Calculated properties

Compound  Space group  Theory  Result
ZnSiSb₂  I4̄2d  r2SCAN+rVV10  NN Si–Sb separation 2.59 Å; NN Zn–Sb separation 2.62 Å
Y2ScMg8  C2/m  DFT-r2SCAN  imaginary part of the dielectric constant due to interband transitions at 0.5 eV 86; imaginary part of the dielectric constant due to interband transitions at 0.75 eV 67; imaginary part of the dielectric constant due to interband transitions at 1 eV 49; imaginary part of the dielectric constant due to interband transitions at 1.25 eV 34; imaginary part of the dielectric constant due to interband transitions at 1.5 eV 27; imaginary part of the dielectric constant due to interband transitions at 2 eV 17
K₂UAsS₅  Cmc2₁  r2SCAN+rVV10  volume per atom 27.3 A^3/atom
Cs₄Rb₃NaH₈  R3̄m  r2SCAN+rVV10  energy above hull (E_hull) 42 meV per atom; atomisation energy per atom 1.84 eV atom⁻¹; density ρ 3.15 g cm⁻³